DFT results

With DFT-r2SCAN, we obtain for O at a vacancy trap on the Ta sublattice of tantalum nitride (Ta4N5) (I4/m, #87) (O coordinated by 3 Ta and 1 N, host N displaced from the lattice sites) (remark: not checked against measurements) a binding energy E_b between the vacancy and the O interstitial (zero-point vibrations omitted, positive if binding is favourable) of 0.63 eV and an interstitial O–vacancy binding energy including zero-point energy (positive = attractive) of 0.66 eV.